{"compound": "Ba2CaMoO6", "space_group": "Fm-3m", "system": "(110) surface, 6.0 Å film", "method": "r²SCAN", "remark": "doubtful: it includes the strain energy of another functional's geometry", "surface energy [J/m2]": 0.96}